Relaxed structures from a DFT study of these cases:
- the etch step (*Si)(*SiH)2SiH + H(g) → Si-H-Si, with the radical bridging the two atoms whose bond has parted (H• breaking the Si-Si chain bond) on Si(110), with one H on each top Si atom
- the etch step H(g) → H (on the site's neighbour Si), with the surface's Si-Si parted (the first reaction of H• near the Si-Si chain bond of (*Si)(*SiH)2SiH) on Si(110), with one H on each top Si atom

They can include metastable forms, forms that only their symmetry keeps from distorting, and reference structures, such as a clean host or a free molecule. Many lattices were held, and may come from another functional. Learned potentials proposed many of the starting structures, and made any amorphous part.

A slab (25 H and 60 Si atoms, net moment 1 μB), relaxed in r2SCAN+rVV10 with the first 24 atoms held:
85
Lattice="11.531 0 0 0 10.8715 0 0 0 25" pbc="T T F"
H 0 0.874 6
H 3.844 0.874 6
H 7.687 0.874 6
H 1.922 3.203 6
H 5.766 3.203 6
H 9.609 3.203 6
H 0 6.309 6
H 3.844 6.309 6
H 7.687 6.309 6
H 1.922 8.639 6
H 5.766 8.639 6
H 9.609 8.639 6
Si 0 0 7.214
Si 3.844 0 7.214
Si 7.687 0 7.214
Si 1.922 4.077 7.214
Si 5.766 4.077 7.214
Si 9.609 4.077 7.214
Si 0 5.436 7.214
Si 3.844 5.436 7.214
Si 7.687 5.436 7.214
Si 1.922 9.513 7.214
Si 5.766 9.513 7.214
Si 9.609 9.513 7.214
Si 3.844 1.36 9.126
Si 7.69 1.362 9.126
Si 11.529 1.361 9.126
Si 1.921 2.716 9.128
Si 5.767 2.716 9.127
Si 9.61 2.721 9.128
Si 3.844 6.801 9.115
Si 7.688 6.797 9.127
Si 11.53 6.797 9.127
Si 1.92 8.156 9.13
Si 5.767 8.156 9.129
Si 9.609 8.157 9.13
Si 3.843 -0.001 11.044
Si 7.691 0.01 11.048
Si 11.526 0.01 11.049
Si 1.919 4.077 11.045
Si 5.768 4.077 11.044
Si 9.609 4.077 11.049
Si 0 5.436 11.044
Si 3.844 5.424 11.018
Si 7.687 5.436 11.044
Si 1.916 9.521 11.044
Si 5.771 9.522 11.043
Si 9.609 9.516 11.049
Si 3.844 6.855 12.845
Si 0.004 1.371 12.969
Si 3.844 1.361 12.959
Si 7.683 1.371 12.969
Si 1.932 2.73 12.968
Si 5.755 2.73 12.967
Si 9.609 2.727 12.974
Si 0.004 6.792 12.963
Si 7.682 6.792 12.962
Si 9.609 8.145 12.962
Si 1.915 8.158 12.964
Si 5.771 8.159 12.963
Si 9.608 4.11 14.875
Si 0.014 5.437 14.878
Si 7.672 5.438 14.878
Si 1.924 9.524 14.873
Si 5.764 9.524 14.872
Si 9.609 9.515 14.864
Si 3.843 10.867 14.868
Si 7.69 10.859 14.871
Si 11.528 10.859 14.87
Si 1.853 3.979 14.959
Si 5.833 3.979 14.958
H 3.841 6.426 15.633
Si 3.843 4.944 15.769
H 1.506 2.965 16.004
H 6.178 2.965 16.004
H 7.7 0.84 16.097
H 11.519 0.839 16.097
H 3.844 0.871 16.081
H 9.608 3.241 16.091
H 0.015 6.313 16.09
H 7.671 6.314 16.09
H 1.928 8.647 16.083
H 5.759 8.646 16.082
H 9.609 8.647 16.082
H 3.844 4.661 17.237

A slab (25 H and 60 Si atoms, net moment 1 μB), relaxed in r2SCAN+rVV10 with the first 24 atoms held:
85
Lattice="11.531 0 0 0 10.8715 0 0 0 25" pbc="T T F"
H 0 0.874 6
H 3.844 0.874 6
H 7.687 0.874 6
H 1.922 3.203 6
H 5.766 3.203 6
H 9.609 3.203 6
H 0 6.309 6
H 3.844 6.309 6
H 7.687 6.309 6
H 1.922 8.639 6
H 5.766 8.639 6
H 9.609 8.639 6
Si 0 0 7.214
Si 3.844 0 7.214
Si 7.687 0 7.214
Si 1.922 4.077 7.214
Si 5.766 4.077 7.214
Si 9.609 4.077 7.214
Si 0 5.436 7.214
Si 3.844 5.436 7.214
Si 7.687 5.436 7.214
Si 1.922 9.513 7.214
Si 5.766 9.513 7.214
Si 9.609 9.513 7.214
Si 0.007 1.369 9.119
Si 3.845 1.359 9.126
Si 7.686 1.361 9.126
Si 1.927 2.721 9.124
Si 5.767 2.72 9.134
Si 9.609 2.718 9.127
Si 3.844 6.795 9.127
Si 7.685 6.792 9.134
Si 11.525 6.793 9.123
Si 1.915 8.144 9.12
Si 5.766 8.152 9.127
Si 9.607 8.154 9.126
Si 0.009 0.012 11.03
Si 7.687 0.002 11.041
Si 1.922 4.078 11.041
Si 9.609 4.078 11.045
Si -0.001 5.435 11.04
Si 3.843 5.435 11.045
Si 1.914 9.5 11.031
Si 5.766 9.512 11.041
Si 9.621 9.536 11.026
Si 3.831 10.849 11.027
Si 5.763 4.079 11.059
Si 7.688 5.433 11.059
Si 3.823 1.328 12.943
Si 5.74 2.672 12.946
Si 7.709 6.841 12.945
Si 9.627 8.185 12.942
Si 7.687 1.354 12.967
Si 11.53 1.369 12.95
Si 1.923 2.718 12.955
Si 9.6 2.721 12.962
Si 3.851 6.792 12.961
Si 11.527 6.795 12.953
Si 1.921 8.143 12.951
Si 5.764 8.161 12.966
Si 0.009 0.005 14.856
Si 5.405 3.791 14.945
Si 1.904 4.084 14.861
Si 9.665 4.082 14.87
Si 0.016 5.43 14.86
Si 3.787 5.432 14.869
Si 8.044 5.72 14.943
Si 1.912 9.508 14.857
Si 5.764 9.522 14.875
Si 9.621 9.539 14.863
Si 3.83 10.846 14.864
Si 7.688 10.863 14.875
H 6.725 4.751 15.29
H 3.804 0.84 16.08
H 0.021 0.875 16.071
H 7.687 0.871 16.083
H 5.204 2.857 16.088
H 1.914 3.221 16.081
H 9.602 3.242 16.104
H 0.007 6.294 16.079
H 3.85 6.271 16.104
H 8.237 6.651 16.09
H 1.899 8.638 16.072
H 5.765 8.641 16.083
H 9.646 8.672 16.078
